First-principles data

Formula; Space group; Case; Functional; Vacuum work function [eV]
Ni₃Ga₂Si₃; R3̄m, rhombohedral; (101̄4)-oriented surface, NM calculation; DFT (r2SCAN); 4.6
MnCoP; Pnma, orthorhombic; (210)-oriented surface; DFT (r2SCAN); 4.5